First-principles data

NaCa4B3O9 in Amm2 was studied in a learned potential, harmonic, on a structure that the potential relaxed and DFT didn't, where its lowest optical phonon at Γ (negative if imaginary) by a learned potential equals -132 cm⁻¹, its highest phonon at Γ without the LO shift by a learned potential equals 1379 cm⁻¹, its lowest phonon among the waves that double the cell (negative if imaginary) by a learned potential equals -126 cm⁻¹, its most imaginary phonon (negative, or 0 if there is none) by a learned potential equals -132 cm⁻¹ and its top of the phonon spectrum by a learned potential equals 1459 cm⁻¹.
Hg4Nb3S6 in P-62m was studied in r2SCAN+rVV10, where its volume equals 20.0 Å³/atom.